Calculated properties

LaBiFe2O6 (space group R3) by GGA-PBEsol → V/N 11.3 Å3/atom